DFT results

crystal	space group	system	functional	remark	result
hexagonal Cl3La4NS3	P63mc	neutral nitrogen-site vacancy (VN), N-rich growth conditions	DFT-r2SCAN	-	formation energy E_f 4.42 eV
tetragonal Ga4GeSb2Te	I-42m	small electron polaron	r2SCAN+rVV10	no self-trapped carrier was found	E_trap 0.00 eV
ZnSnF6	R-3	(0001) surface, ending in half a plane of Zn over 3 F, from the bulk band edges	DFT-r2SCAN	-	E_vac − E_VBM 10.67 eV
cubic barium hexaboride(100) surface	Pm-3m	terminated by Ba over B and, on the other side, terminated by B over 4 B	DFT-r2SCAN	-	surface energy γ̄ (mean of top and bottom surfaces) 2.19 J m-2; azimuthally averaged mean surface stress (tensile > 0) -0.5 N/m
GaInO3 II	-	gallium-site vacancy (VGa)	DFT-HSE06	further charges may be stable	(3+/1+) thermodynamic transition level above the valence band edge 0.77 eV; (3+/1+) thermodynamic transition level below the conduction band edge 2.51 eV; (1+/0) thermodynamic transition level above the valence band edge 1.75 eV; (1+/0) thermodynamic transition level below the conduction band edge 1.52 eV; (0/2-) thermodynamic transition level above the valence band edge 1.89 eV; (0/2-) thermodynamic transition level below the conduction band edge 1.38 eV
RbMoO3(IO3)	Pna21	N on O's site, site 4a at 0.06 0.52 0.97	r2SCAN with HSE06 band edges	further charges may be stable	photoluminescence linewidth at room temperature for recombination of a conduction-band electron with the defect in charge state 0 0.69 eV
monoclinic MnS4Se2W2(100) surface	Pc	terminated by Se over Mn, from the bulk band edges	DFT-HSE06	-	E_vac − E_VBM 4.94 eV
monoclinic CuInMgTe3	Cm	tellurium-site fluorine (FTe), Wyckoff site 2a, x = 0.84, y = 0, z = 0.6	DFT-HSE06	-	(1+/0) thermodynamic transition level above the valence band edge 0.73 eV; (1+/0) thermodynamic transition level below the conduction band edge 0.69 eV; (0/1-) thermodynamic transition level above the valence band edge 0.76 eV; (0/1-) thermodynamic transition level below the conduction band edge 0.66 eV